First-principles data

We ran GGA-PBEsol on RhPt2Ni2Al5 (P4/mmm, No. 123) and found that its incompressibility is 191 GPa.
When HgN2 (C2/m, No. 12) is calculated with r²SCAN, the V/N is 26.3 Å³ per atom.
When Nb5Pd2 (I4/mmm, No. 139) is calculated with PET-OMat-S (machine-learned potential), the V/N is 17.5 Å³ per atom.
We ran r²SCAN on Ba3Li2ZnCd3Ga6 (C2) and found that its V/N is 24.2 Å³ per atom.
We ran r²SCAN on a neutral Ba vacancy in Ba4SrCa3 (P4/mmm) (32-atom cell, from the pure elements) and found that its defect formation enthalpy ΔH_f is 1.22 eV.
We ran PBEsol+DMFT on mercury replacing aluminum in manganese aluminum (MnAl) (Pm-3m, No. 221) (1 in 16) and found that its highest long-lived on-site d-electron moment in the paramagnetic (PM) phase is 2.090 μB and its highest instantaneous on-site magnetic moment of the d electrons is 2.657 μB.
We ran HSE on a (111)-oriented Cu3Au-type MnPd3 surface (6.7 Å film) and found that its calculated electronic band gap is 0.00 eV.
We ran r²SCAN on Nb2Au (P4/nmm, No. 129) and found that its V/N is 17.8 Å³ per atom.
We ran HSE on a (010)-oriented ordered InP0.4As0.4Sb0.2 surface (Cm, No. 8) (6.5 Å film) and found that its mean nearest-neighbour (NN) spacing is 2.589 Å, its slab thickness between the outermost nuclei is 5.165 Å and its shortest interatomic contact is 2.514 Å.
When a (11-20)-oriented Hf2InN surface (R3m, No. 160) (6.4 Å film) is calculated with GGA-PBEsol, the calculated electronic band gap is 0.00 eV.
We ran TASK on a 2D form of phosphonium bromide (PH4Br) (P4/nmm, No. 129) (2 layers) and found that its CBM depth below vacuum is 2.39 eV.
When Sc3Rh2In3 (P-62m) is calculated with r2SCAN+SOC, the formation energy is -0.77 eV per atom.